Crystal	Symmetry	Functional	Remark	Result	expt.
MgIrGe	Pnma, #62	DFT (r2SCAN)	metallic, and in good metals electrons carry most of the heat	K/G 2.88; longitudinal acoustic velocity 4.63 km s⁻¹; vt 2.26 km s⁻¹; mean sound speed 2.54 km s⁻¹; Debye temperature θD 298 K; minimum lattice thermal conductivity 0.79 W/(m·K)	-
La5Sn2OSe	P4/mmm	r2SCAN+rVV10	-	EFG tensor eigenvalue Vzz for Sn 0.84 ×10²¹ V/m²; ηQ(Sn) 0.00; EFG tensor eigenvalue Vzz for O 6.18 ×10²¹ V/m²; ηQ(O) 0.00; absolute value of the nuclear quadrupole coupling constant of oxygen 3.82 MHz; maximum oxygen nuclear quadrupole resonance (NQR) frequency 1.15 MHz	-
Cu7GaAl4	P-1	DFT (r2SCAN)	-	EFG tensor eigenvalue Vzz for Ga -1.05 ×10²¹ V/m²; ηQ(Ga) 0.36; absolute value of the nuclear quadrupole coupling constant of gallium 4.36 MHz; maximum gallium nuclear quadrupole resonance (NQR) frequency 2.23 MHz	-
ZrNbNi2Ge4	P4mm	DFT (r2SCAN)	metallic, and in good metals electrons carry most of the heat	K/G 1.59; longitudinal acoustic velocity 5.84 km s⁻¹; vt 3.42 km s⁻¹; mean sound speed 3.79 km s⁻¹; Debye temperature θD 453 K; minimum lattice thermal conductivity 1.1 W/(m·K)	-
LaIr6Ge6	P6/mmm, #191	DFT (r2SCAN)	-	average Bader charge of La 1.49 e; average Bader charge of Ir -0.64 e; average Bader charge of Ge 0.39 e	-
MgTa5C6	C2/m, #12	DFT (r2SCAN)	-	imaginary part of the interband dielectric function at 0.5 eV 54; imaginary part of the interband dielectric function at 0.75 eV 30; imaginary part of the interband dielectric function at 1 eV 23; imaginary part of the interband dielectric function at 1.25 eV 16; imaginary part of the interband dielectric function at 1.5 eV 12; imaginary part of the interband dielectric function at 2 eV 10	-
VP2O7	P-1, #2	r2SCAN+U	-	EFG tensor eigenvalue Vzz for V 6.89 ×10²¹ V/m²; ηQ(V) 0.18; absolute value of the nuclear quadrupole coupling constant of vanadium 8.66 MHz; maximum vanadium nuclear quadrupole resonance (NQR) frequency 1.85 MHz	-
ZrCuSiAs-type LaMnAsO	P4/nmm	GW (G0W0 from r2SCAN)	-	calculated band-gap energy 1.53 eV	band gap 1.0 eV (approximate)
Sc3Pt4	R-3, #148	DFT (r2SCAN)	-	plasma frequency ωp 3.07 eV; Fermi velocity vF (rms) 4.04 ×10⁵ m/s; ρ0λ product 22.6 ×10⁻¹⁶ Ω m²; lowest Drude plasma frequency 2.98 eV; largest principal plasma frequency 3.11 eV; electrical resistivity times electron mean free path (ρ·λ) for transport along the best axis 22.5 ×10⁻¹⁶ Ω m²	-
Ba2Mg4InSn3	P-4m2, #115	DFT (r2SCAN)	-	product of resistivity and electron mean free path along the least favourable axis 257 ×10⁻¹⁶ Ω m²	-
C4H8N2O4	Pbca	r2SCAN+rVV10 shifted to the HSE06 gap	-	refractive index n (λ → ∞) 1.62; electronic part of the relative permittivity (εel) 2.63; n at 589 nm 1.64; zero-frequency electronic birefringence Δn(0) 0.173; birefringence (λ = 589 nm) 0.187; reciprocal dispersive power 55	-
Ti2Mn3Ru	P63/mmc	DFT (r2SCAN)	-	plasma frequency ωp 1.74 eV; Fermi velocity vF (rms) 1.79 ×10⁵ m/s; ρ0λ product 31.6 ×10⁻¹⁶ Ω m²; lowest Drude plasma frequency 1.59 eV; largest principal plasma frequency 2.01 eV; electrical resistivity times electron mean free path (ρ·λ) for transport along the best axis 25.0 ×10⁻¹⁶ Ω m²	-